Simulation summary

| Compound | Space group | Case | Method | HSE06+TS chain binding energy [meV/Å] |
|---|---|---|---|---|
| As1 Se2 | P21, No. 4 | scheme: MBD, parts: chains | HSE06+TS (on r2SCAN+rVV10's structures) | 178 |